gas-phase dissociative electron attachment e⁻ + AlH(SiMe3) → AlH + SiMe3⁻
functional: r2SCAN-D4//ωB97X-D3(BJ)
remark: not checked against measurements
thermochemical onset at 0 K: 1.00 eV